DFT results

LAK gives CuAlSnSe4 in I-4 (+1% biaxial strain in the (001) plane) an energy difference ΔE with respect to the unstrained lattice of 0.681 meV/atom and a mean in-plane stress (negative in compression) of 0.492 GPa.
r2SCAN+D3(BJ) gives strontium metavanadate in C2/m (+2.4% biaxial strain in the (010) plane, other dimensions held) an energy difference ΔE with respect to the unstrained lattice of 5.497 meV/atom and a mean in-plane stress (negative in compression) of 2.370 GPa.
DFT (PBEsol) gives Ca4SeTe3 in Cmmm (+1.5% uniaxial strain along [010]) an energy difference ΔE with respect to the unstrained lattice of 1.846 meV/atom and a uniaxial stress (+ tensile, − compressive) of 1.292 GPa.
DFT (PBEsol) gives B1 zirconium nitride (-1.6% biaxial strain in the (111) plane) (remark: doubtful) an energy difference ΔE with respect to the unstrained lattice of 7.865 meV/atom.
DFT (PBEsol) predicts that CaRb2Cl2I2 in I4/mmm (+2% biaxial strain in the (001) plane) has an energy difference ΔE with respect to the unstrained lattice of 4.235 meV/atom and a mean in-plane stress (negative in compression) of 0.869 GPa.
HSE06 hybrid DFT gives cadmium selenide in Fm-3m (+1.2% biaxial strain in the (110) plane) an energy difference ΔE with respect to the unstrained lattice of 2.417 meV/atom and a mean in-plane stress (negative in compression) of 1.388 GPa.
GFN1-xTB (tight binding) gives moissanite-6H (silicon carbide) (+1.6% biaxial strain in the (0001) plane) an energy difference ΔE with respect to the unstrained lattice of 8.615 meV/atom and a mean in-plane stress (negative in compression) of 7.442 GPa.
PET-OMat-S (machine-learned potential) predicts that LuYLi6As4 in C2/m (+2% biaxial strain in the (100) plane) has an energy difference ΔE with respect to the unstrained lattice of 5.854 meV/atom and a mean in-plane stress (negative in compression) of 2.591 GPa.
HSE06 hybrid DFT predicts that In6P4SbAs in Cm (+3% biaxial strain in the (010) plane) has an energy difference ΔE with respect to the unstrained lattice of 19.65 meV/atom and a mean in-plane stress (negative in compression) of 3.408 GPa.
r2SCAN+rVV10 gives ZnO in F-43m (-2.4% uniaxial strain along [110]) an energy difference ΔE with respect to the unstrained lattice of 2.331 meV/atom and a uniaxial stress (+ tensile, − compressive) of -2.633 GPa.
rigid-ion Morse (force field) gives delafossite CuAlO2 in R-3m (-1% uniaxial strain along [0001]) an energy difference ΔE with respect to the unstrained lattice of 2.440 meV/atom and a uniaxial stress (+ tensile, − compressive) of -8.028 GPa.
MACE-MPA-0 (machine-learned potential) gives AlCsS2 in C2/c (+1.6% uniaxial strain along [010]) an energy difference ΔE with respect to the unstrained lattice of 0.382 meV/atom and a uniaxial stress (+ tensile, − compressive) of 0.237 GPa.
MACE-MPA-0 (machine-learned potential) predicts that h-BN-type magnesium oxide (+1.5% biaxial strain in the (11-20) plane) has an energy difference ΔE with respect to the unstrained lattice of 2.641 meV/atom and a mean in-plane stress (negative in compression) of 2.528 GPa.
r2SCAN meta-GGA predicts that BeHgS2 in P-4m2 (-2.25% uniaxial strain along [001]) has an energy difference ΔE with respect to the unstrained lattice of 2.104 meV/atom and a uniaxial stress (+ tensile, − compressive) of -1.471 GPa.
MEAM (force field) gives L12 TiCo3 in Pm-3m (-3.6% biaxial strain in the (111) plane, other dimensions held) an energy difference ΔE with respect to the unstrained lattice of 47.98 meV/atom and a mean in-plane stress (negative in compression) of -19.98 GPa.
PET-MAD-S 1.6 (machine-learned potential) gives zinc-blende boron phosphide (-3.6% biaxial strain in the (111) plane) an energy difference ΔE with respect to the unstrained lattice of 45.89 meV/atom and a mean in-plane stress (negative in compression) of -18.78 GPa.
SevenNet-l3i5 (machine-learned potential) gives TlLiCs2Cl6 in Fm-3m (+1.5% biaxial strain in the (001) plane, other dimensions held) an energy difference ΔE with respect to the unstrained lattice of 1.665 meV/atom and a mean in-plane stress (negative in compression) of 0.567 GPa.
r2SCAN meta-GGA predicts that Zn2CdS2Se in C222 (+0.5% biaxial strain in the (001) plane) has an energy difference ΔE with respect to the unstrained lattice of 0.360 meV/atom and a mean in-plane stress (negative in compression) of 0.567 GPa.
MACE-MPA-0 (machine-learned potential) gives chromium tetraboride in Immm (-0.8% uniaxial strain along [100]) an energy difference ΔE with respect to the unstrained lattice of 0.631 meV/atom and a uniaxial stress (+ tensile, − compressive) of -3.366 GPa.
PET-OMAD-S (machine-learned potential) gives MgCsRbBrCl3 in I4mm (+2% biaxial strain in the (001) plane) an energy difference ΔE with respect to the unstrained lattice of 3.261 meV/atom and a mean in-plane stress (negative in compression) of 0.816 GPa.
DFT (PBEsol) gives Ga2BP3 in P3m1 (-2.25% biaxial strain in the (0001) plane, other dimensions held) an energy difference ΔE with respect to the unstrained lattice of 13.66 meV/atom and a mean in-plane stress (negative in compression) of -5.884 GPa.
r2SCAN meta-GGA predicts that Al3GaN2P2 in Pm (+4.5% uniaxial strain along [001], other dimensions held) has an energy difference ΔE with respect to the unstrained lattice of 20.30 meV/atom and a uniaxial stress (+ tensile, − compressive) of 9.518 GPa.
PET-OMAD-S (machine-learned potential) predicts that MoNb4Ta in Cmmm (+1% uniaxial strain along [100]) has an energy difference ΔE with respect to the unstrained lattice of 0.708 meV/atom and a uniaxial stress (+ tensile, − compressive) of 1.326 GPa.
rigid-ion Morse (force field) predicts that ilmenite-type magnesium metagermanate (+3% biaxial strain in the (10-10) plane, other dimensions held) has an energy difference ΔE with respect to the unstrained lattice of 21.73 meV/atom and a mean in-plane stress (negative in compression) of 10.69 GPa.